Simulation summary

Crystal  Symmetry  System  Functional  Remark  Result
In2Al2N3Sb  #8  -  DFT-PBEsol  -  density of states within about 0.2 eV of the Fermi level 0.193 states/eV per atom
La2PdPt  #38  in the La2PdCu lattice  rev-vdW-DF2  -  density of states within about 0.2 eV of the Fermi level 0.722 states/eV per atom; mean Fermi velocity 5.167 10⁵ m/s
BaAgBi  #187  -  DFT (LDA)  -  density of states within about 0.2 eV of the Fermi level 0.248 states/eV per atom; mean Fermi velocity 2.568 10⁵ m/s
Mn2FePb  #216  -  PBEsol+SOC  not the ground state  density of states within about 0.2 eV of the Fermi level 1.339 states/eV per atom; largest spin moment on one atom 3.392 μB; largest orbital moment on one atom, in size 0.094 μB
PdCuZn  #107  -  hybrid DFT (HSE06)  doubtful: it relaxed to a cell whose proportions differ from the given one's by over 8%  density of states within about 0.2 eV of the Fermi level 0.301 states/eV per atom; mean Fermi velocity 9.115 10⁵ m/s; elastic constant C11 106.7 GPa; elastic constant C12 148.8 GPa; elastic constant C13 129.3 GPa; elastic constant C33 162.4 GPa
CdGeN2  R-3m  -  r2SCAN+rVV10  -  density of states within about 0.2 eV of the Fermi level 0.144 states/eV per atom
GaP (gallium phosphide)  #194  under 2 GPa pressure  r2SCAN+rVV10  -  density of states within about 0.2 eV of the Fermi level 0.319 states/eV per atom; mean Fermi velocity 7.255 10⁵ m/s
ScPt2Zn  #139  uniaxial strain ∥ [100]: -2.25%  optB86b-vdW  -  density of states within about 0.2 eV of the Fermi level 0.301 states/eV per atom; mean Fermi velocity 7.205 10⁵ m/s